First-principles data

At the GGA-PBE level, Sc6TiIn (space group P-6m2) shows a largest atom-resolved magnetic moment of 0.57 μB, a magnetization of 0.12 T, a magnitude of the spin polarisation P at the Fermi energy of 3 % and an energy gain of the FM state over the most stable alternative spin configuration of 3 meV per magnetic atom.
At the r2SCAN+U level, Cu2Ni2CoO5 (space group C2/m) shows a largest atom-resolved magnetic moment of 2.54 μB, a magnetization of 0.00 T and an energy gain of the FM state over the most stable alternative spin configuration of -65 meV per magnetic atom.
At the r²SCAN level, LaMn6GeO12 (space group P-1) (remark: the magnetic order is undecided) shows a largest atom-resolved magnetic moment of 3.85 μB, a magnetization of 0.06 T and an energy gain of the FM state over the most stable alternative spin configuration of -4 meV per magnetic atom.
At the r²SCAN level, Ta3Ni6Si2 (tantalum nickel silicide) (space group Im-3m) (remark: the magnetic order is undecided) shows a largest atom-resolved magnetic moment of 0.23 μB, a magnetization of 0.13 T and a magnitude of the spin polarisation P at the Fermi energy of 4 %.
In experiments on UAs2 (P4/nmm), the ordered moment is 1.6 μB (tetragonal, for U, neutron diffraction). At the r²SCAN level, UAs2 (uranium arsenide) (space group P4/nmm) shows a largest atom-resolved magnetic moment of 1.81 μB, a magnetization of 0.00 T and a magnitude of the spin polarisation P at the Fermi energy of 0.0 %.
At the r²SCAN level, Heusler GaMnRu2 shows a largest atom-resolved magnetic moment of 3.02 μB, a magnetization of 0.00 T, a magnitude of the spin polarisation P at the Fermi energy of 0.0 % and an energy gain of the FM state over the most stable alternative spin configuration of -47 meV per magnetic atom.
According to r²SCAN, TiMnSb (titanium manganese antimonide) (space group F-43m) has a largest atom-resolved magnetic moment of 3.13 μB, a magnetization of 0.35 T and a magnitude of the spin polarisation P at the Fermi energy of 18 %.
At the r2SCAN+rVV10 level, Np3Te4 (neptunium telluride) (space group I-43d) shows a largest atom-resolved magnetic moment of 4.01 μB, a magnetization of 0.72 T, a magnitude of the spin polarisation P at the Fermi energy of 99 % and an energy gain of the FM state over the most stable alternative spin configuration of 31 meV per magnetic atom.